Simulation summary

Task: estimate the GFN1-xTB (tight binding) result for graphite (C) (space group P6₃/mmc, no. 194) ((0001) plane strained biaxially by +2%).
Answer: energy relative to the unstrained cell 30.20 meV/atom and mean in-plane stress, positive in tension 27.15 GPa

Q: What does PBE+D3(BJ) give for ZnO (space group P6₃/mmc, no. 194)?
A: The density is 4.834 g/cm³, the mean distance to the nearest neighbour is 1.888 Å, the lattice constant a is 3.269 Å and the shortest distance from Zn to another atom is 1.888 Å.
Experiment gives ZnO (P63mc) a density of 5.606 g/cm³ (bulk).

Q: What does DFT-PBEsol give for a freestanding sheet of NiBr₂?
A: The computed band gap is 0.7 eV.

Q: What does DFT-PBEsol give for ScPtSn₂ (space group P4/mmm, no. 123) (using the LuPtSn₂ cell parameters)?
A: The mean distance to the nearest neighbour is 3.059 Å and the mean distance from the Sc site to its 12 nearest neighbours is 3.075 Å.

Q: What does DFT-PBEsol give for ZrNbN₂ (space group P-6m2, no. 187) (biaxially strained by +1% in the (0001) plane, cell otherwise fixed) (remark: without LO-TO splitting)?
A: The highest zone-center phonon frequency is 635 cm⁻¹.

Q: What does DFT-PBEsol give for Mo₅RuAl₂ (space group P-4m2, no. 115) (biaxially strained by +1.6% in the (110) plane, cell otherwise fixed)?
A: The energy relative to the unstrained cell is 12.26 meV/atom and the mean in-plane stress, positive in tension is 8.289 GPa.

Q: What does DFT-PBE give for Sc4In3N7 (space group R-3m) (R-3m order with 29% unlike pairs)?
A: The computed band gap is 1.0 eV.

Task: estimate the DFT-r2SCAN result for Ga2AlAs2Sb (space group Imm2) (+1.5% uniaxial strain along [100]).
Answer: computed band gap 0.8 eV

Q: What does PET-OMat-S (machine-learned potential) give for NaCl-type InTe (under an applied pressure of 1 GPa) (remark: without LO-TO splitting)?
A: The highest zone-center phonon frequency is 73 cm⁻¹.

Task: estimate the DFT (LDA) result for a freestanding sheet of BiAsSe₂Te (remark: doubtful).
Answer: electron affinity 5.1 eV

Task: estimate the PET-OMat-S (machine-learned potential) result for Cu2CoGa (space group Fm-3m).
Answer: formation energy 0.0 eV per atom

Task: estimate the DFT-PBE result for a freestanding sheet of ordered In₀.₅Ga₀.₅Se (uniaxially strained in-plane by +1.6%, normal to a shortest lattice vector, remaining dimensions unchanged) (remark: doubtful).
Answer: electron affinity 4.5 eV

Task: estimate the PBEsol+D3 result for ordered In₀.₄Al₀.₆As₀.₈Sb₀.₂ (space group R3m, no. 160).
Answer: hole mass (harmonic mean over directions) 0.153 m_e

Task: estimate the DFT-PBEsol result for LaMoP3 (space group Ama2).
Answer: formation energy -0.4 eV per atom

Q: What does PET-MAD-S 1.6 (machine-learned potential) give for ordered Al₀.₅Ga₀.₅P (space group P3m1, no. 156)?
A: The volume is 20 Å³ per atom.

Task: estimate the r2SCAN+rVV10 result for Cs2PtI6 (space group Fm-3m) (+2.4% biaxial strain in the (111) plane, other dimensions held).
Answer: mean electron effective mass 0.39 electron masses